{"compound": "low-density a-InGaZnO4 model with ρ = 5.53 g·cm⁻³", "system": "H atom (neighbours Ga at 1.58 Å (which has 3 O); nearest O at 2.50 and 2.59 Å) at an O vacancy holding one H (charge -1; as H on metal; the missing O was bonded to 1 In, 2 Ga and 1 Zn; nearest metals Ga at 1.8 Å, In at 2.5 Å, Ga at 2.5 Å, Zn at 2.7 Å and Zn at 2.9 Å)", "method": "LAK on r2SCAN geometries", "remark": "such values missed their lab check, which had only other elements; a learned potential made the glass; it may ionize in a larger cell; metals trap two of the electrons, and in HSE06 such forms are almost never as stable as charge +1; includes a lasting rearrangement of the glass", "²H NMR quadrupolar coupling parameter C_Q [MHz]": 0.073, "η (EFG)": 0.19}